Computed values

formula	symmetry	system	method	remark	result
Al3Rh2Ir(110) slab	P4/mmm	8.4 Å thick film	r²SCAN	-	average nearest-neighbour interatomic distance 2.533 angstrom; distance between the top and bottom atomic planes of the slab 6.491 angstrom; min. internuclear distance 2.491 angstrom
orthorhombic copper metagermanate	Pmma	antimony atom occupying a germanium lattice site, x_Sb = 25%	r2SCAN+D3(BJ)	not the ground state	total spin moment per cell 3.042 Bohr magnetons; largest atomic spin magnetic moment 0.603 Bohr magnetons
BiTaTi2	P4/mmm	-	r²SCAN	-	lattice parameter a 3.504 angstrom; unit-cell edge length c 6.125 angstrom; density 10.72 g/cm3; average nearest-neighbour interatomic distance 2.891 angstrom; min. internuclear distance 2.868 angstrom
In2S3	R-3c	(10-10) surface, 7.6 Å film	PBEsol+D3(BJ)	-	electron affinity χ 4.71 eV
In2Mg7	P-31m	neutral antisite magnesium on the indium sublattice, 27-site supercell	MS2	-	average DOS within approximately ±0.4 eV of the Fermi level 0.389 states/eV per atom
SrNiAl2	R-3m	-	GGA-PBEsol	-	lowest ω_opt(Γ) (< 0 if imaginary) 92.99 cm-1
WMo5Ge6Si6	Amm2	-	N12	doubtful: it includes the strain energy of another functional's geometry	energy relative to the composition-weighted average of WGeSi and MoGeSi in their Fmm2 forms -1.132 meV atom⁻¹
ordered In0.5Ga0.5As0.5Sb0.5	P2221	neutral oxygen at an interstitial site, 32-atom supercell, referenced to the pure elements	mBEEF	doubtful: it includes the strain energy of another functional's geometry	formation enthalpy -1.74 eV
Pd3Co5	P3m1	-	MACE-MPA-0 (machine-learned potential)	-	V/N 12.8 Å³/atom
Ga2Y2Mg(100) slab	P4/mbm	14.6 Å thick film	HSE06	-	theoretical bandgap 0.00 eV
TaIrSi	Pnma	(110) surface, 8.1 Å film	v2-sregTM	-	work function 4.56 eV
Ag6Cu	R-3	-	vdW-DF2	doubtful: it includes the strain energy of another functional's geometry	formation energy per atom 0.15 eV per atom